Within optB88-vdW, L12 TiIr3(111) (Pm-3m, No. 221) (8.9 Å thick film) is found to have a specific surface energy of 2.78 J/m2.
Within optB88-vdW, the (010) face of palladium boride Pd2B (Pnnm, No. 58) (5.1 Å thick film) (remark: doubtful: it includes the strain energy of another functional's geometry) is found to have a specific surface energy of 1.85 J/m2.
Within HISS+SOC, the (100) face of sodium calcium bismuth hydride NaCa3Bi2H (Immm, No. 71) (4.6 Å thick film) (remark: doubtful: it includes the strain energy of another functional's geometry) is found to have a specific surface energy of 0.62 J/m2.
The (100) face of TiTa2Nb2 intermetallic (C2/m, No. 12) (6.7 Å thick film) was studied in HSE (remark: doubtful: it includes the strain energy of another functional's geometry), where its specific surface energy equals 2.93 J/m2.
σ-Ni2P2O7(010) (14.7 Å thick film) was studied in HISS (remark: not the ground state; doubtful: it includes the strain energy of another functional's geometry), where its specific surface energy equals 0.65 J/m2.
Within r²SCAN, the (110) face of V2Pt3Zn intermetallic (P4/mmm, No. 123) (5.8 Å thick film) is found to have a specific surface energy of 2.43 J/m2.
The (001) face of CaSn2Bi2 intermetallic (Cmcm, No. 63) (6.9 Å thick film) was studied in SG4 (remark: doubtful: it includes the strain energy of another functional's geometry), where its specific surface energy equals 0.63 J/m2.
ScSeS(100) (P21, No. 4) (7.4 Å thick film) was studied in HSE (remark: doubtful: it includes the strain energy of another functional's geometry), where its specific surface energy equals 0.46 J/m2.
The (110) surface of La3ZnIn2 (P4/mmm) (10.6 Å film) was studied in PET-OMat-S (machine-learned potential), where its specific surface energy equals 0.65 J/m2.
The (10-10) face of lithium zirconium selenide LiZrSe2 (P-3m1, No. 164) (9.6 Å thick film) was studied in r2SCAN+SOC (remark: doubtful: it includes the strain energy of another functional's geometry), where its specific surface energy equals 0.60 J/m2.
Within PET-OMat-S (machine-learned potential), the (10-10) face of yttrium nickel aluminum germanide Y3NiAl3Ge2 (P-62m, No. 189) (11.9 Å thick film) is found to have a specific surface energy of 1.04 J/m2.
Within HSE12, CsCNSe(010) (Pnma, No. 62) (9.5 Å thick film) (remark: doubtful: it includes the strain energy of another functional's geometry) is found to have a specific surface energy of 0.08 J/m2.
The (11-20) face of Ru2Ir2Co intermetallic (R3m, No. 160) (8.0 Å thick film) was studied in GGA-PBEsol, where its specific surface energy equals 3.22 J/m2.
Within HSE, the (110) face of palladium germanide Pd5Ge (C2/m, No. 12) (4.4 Å thick film) (remark: doubtful: it includes the strain energy of another functional's geometry) is found to have a specific surface energy of 1.32 J/m2.
Within r²SCAN, the (110) face of scandium nickel gallium germanide Sc4Ni2GaGe4 (C2/m, No. 12) (11.4 Å thick film) is found to have a specific surface energy of 1.76 J/m2.
Within EAM (force field), the (11-20) face of CoPt3Cu3 intermetallic (R3m, No. 160) (4.0 Å thick film) is found to have a specific surface energy of 2.25 J/m2.
Within HSE12s, the (110) surface of HfZr2Ag (P4/mmm) (8.9 Å film) (remark: doubtful: it includes the strain energy of another functional's geometry) is found to have a specific surface energy of 1.73 J/m2.
The (110) surface of MgAgSn (I4/mmm) (4.5 Å film) was studied in r²SCAN, where its specific surface energy equals 0.63 J/m2.
The (100) face of MgLaZn2In intermetallic (I-4m2, No. 119) (6.6 Å thick film) was studied in HSE (remark: doubtful: it includes the strain energy of another functional's geometry), where its specific surface energy equals 1.08 J/m2.
The (010) face of mercury zinc selenide HgZn2Se3 (Cc, No. 9) (6.2 Å thick film) was studied in DFT-LDA (remark: doubtful: it includes the strain energy of another functional's geometry), where its specific surface energy equals 0.52 J/m2.
Within r²SCAN, the (110) face of Nb3Ni2 intermetallic (I4/mmm, No. 139) (6.8 Å thick film) is found to have a specific surface energy of 2.20 J/m2.
FeSbSe(010) (P21/c, No. 14) (6.0 Å thick film) was studied in SevenNet-l3i5 (machine-learned potential), where its specific surface energy equals 0.69 J/m2.
The (10-10) face of TaAl intermetallic (P63/mmc, No. 194) (12.6 Å thick film) was studied in HSE (remark: doubtful: it includes the strain energy of another functional's geometry), where its specific surface energy equals 2.14 J/m2.
The (001) face of vanadium copper telluride V4CuTe8 (F-43m, No. 216) (5.4 Å thick film) was studied in r²SCAN, where its specific surface energy equals 0.35 J/m2.